DFT results

Crystal & System & Method & Remark & Result \\
\hline
splitting of adsorbed SiHI into adsorbed SiH and one iodine adatom on the silicon-terminated (10-11) plane of hexagonal MoSi$_2$ & - & rev-vdW-DF2 & this method missed its lab check; the surface itself rearranges & reaction barrier measured from the adsorbed reactant 0.34 eV \\
reaction Mo(cyclo[C(CHCH3)CHCHCHCH])(EtCp)* → Mo(EtCp)* + cyclo[C(CHCH3)CHCHCHCH]* on Mo(110) & - & RPBE//rev-vdW-DF2 & - & reaction barrier measured from the adsorbed reactant 0.49 eV \\
the reaction Ti(CH3CH(CH3)O)(NH2)* → Ti(CH3CH(CH3)O)(NH)* + H* on N/Ti-terminated TiN(100) & - & optB88-vdW//rev-vdW-DF2 & the same calculation in rev-vdW-DF2 missed its lab check; the barrier may be too low, as DFT didn't follow the whole path & reaction barrier measured from the adsorbed reactant 0.85 eV \\
decomposition of surface-bound Al(N(CH$_3$)$_2$)Br to adsorbed Al(N(CH$_3$)$_2$) and an adsorbed bromine atom on the aluminum-terminated (110) face of γ-TiAl & - & r2SCAN+rVV10//rev-vdW-DF2 & the same calculation in rev-vdW-DF2 missed its lab check; the slab's lower magnetic state isn't used; the top lies below the separated reactants or products & reaction barrier measured from the adsorbed reactant 0.85 eV \\
the reaction CCCHCHC(C)CC* → CHCHCC* + CCCC* on Ru(10-15) & - & r2SCAN+rVV10//rev-vdW-DF2 & the same calculation in rev-vdW-DF2 missed its lab check & reaction barrier measured from the adsorbed reactant 1.38 eV \\
dissociation step *CH$_2$NH → *CH$_2$ + *NH on the (100) facet of HfN terminated by both Hf and N & - & rev-vdW-DF2 & this method missed its lab check; the program warned about an electronic state & reaction barrier measured from the adsorbed reactant 1.33 eV; transition-state energy relative to the gas-phase reactant -0.65 eV \\
reaction SiH2I2* → SiH2I* + I* on Si-terminated PtSi(011) (axes b < a < c) precovered with 3.8 CH2CHCH2 per nm² & in-plane cell area 1.58 nm² & RPBE//rev-vdW-DF2 & the barrier may be too high, as the path starts above the reactants' lowest state; the reactant is unbound in this method, so this means little & reaction barrier measured from the adsorbed reactant 1.20 eV \\
reaction Ta((CH3)3CN)(N(CH3)2)3* → Ta(N(CH3)2)3* + (CH3)3CN* on Al-terminated Al3Ta(110) & - & rev-vdW-DF2 & this method missed its lab check & reaction barrier measured from the adsorbed reactant 1.50 eV; transition-state energy relative to the gas-phase reactant -1.07 eV \\
splitting of chemisorbed SiIOH into adsorbed SiOH and an iodine adatom on Si-terminated Mo$_3$Si(110) & - & r2SCAN+rVV10//rev-vdW-DF2 & the same calculation in rev-vdW-DF2 missed its lab check & reaction barrier measured from the adsorbed reactant 0.17 eV \\
the reaction CH3CH2C* → CH3CHC* + H* on Co/Si-terminated CoSi(100) & - & r2SCAN+rVV10//rev-vdW-DF2 & the same calculation in rev-vdW-DF2 missed its lab check; the slab's lower magnetic state isn't used & reaction barrier measured from the adsorbed reactant 0.77 eV \\
the reaction Al(hfac)* → Al* + hfac* on Rh(211) & hfac: hexafluoroacetylacetonate & RPBE//rev-vdW-DF2 & a much lower path may exist & reaction barrier measured from the adsorbed reactant 1.63 eV \\
splitting of chemisorbed CH$_3$C(CH)O into adsorbed CH$_3$C(C)O and a hydrogen adatom on Al-terminated RuAl(100) & - & RPBE//rev-vdW-DF2 & a much lower path may exist & reaction barrier measured from the adsorbed reactant 1.75 eV \\